monoclinic ZrO$_{2}$ (P2$_{1}$/c, No. 14), Si–Si complex (SiZr–SiZr), charge -1, spin 1/2, about C1 symmetry, nucleus: Zr with 7 O at 2.02 to 2.29 Å, 3.26 Å from the atom with the most spin by PBEsol on HSE06 geometries (remark: hardly checked against measurements for such a metal; this charge is never the stable one; the orbital term is left out, and may be large; the isotropic part lacks core polarization) -> ⁹¹Zr anisotropic hyperfine coupling constant b (A∥ = a + 2b) -3.63 MHz
HfZrO$_{4}$ (Pc, No. 7), H–W complex (H$_\text{i}$–W$_\text{Hf}$), polar orthorhombic phase, Hf and Zr in alternate (001) planes, charge -2, spin 1/2, about C1 symmetry, nucleus: Zr with 7 O at 2.03 to 2.35 Å, 3.76 Å from the atom with the most spin by DD-PBE0 on HSE06 geometries (remark: hardly checked against measurements for such a metal; the isotropic part lacks core polarization) -> ⁹¹Zr anisotropic hyperfine coupling constant b (A∥ = a + 2b) -0.70 MHz